{"compound": "TaNbO5", "space_group": "P21/m", "system": "(010) surface, 7.7 Å film", "method": "DFT-PBE", "VBM depth below vacuum [eV]": 6.45}
{"compound": "CoNiAl2", "space_group": "P2_1", "method": "DFT-PBE", "remark": "doubtful: it includes the strain energy of another functional's geometry", "formation energy [eV per atom]": -0.51}
{"compound": "Cd2SSe", "space_group": "P4/mmm", "system": "neutral S-on-Se antisite, 32-atom cell, from the pure elements", "method": "PBE+D4", "E_f [eV]": -0.37}
{"compound": "NbCoPb", "space_group": "F-43m", "system": "(110) surface, 8.5 Å film", "method": "r2SCAN+rVV10", "calculated bandgap [eV]": 0.00}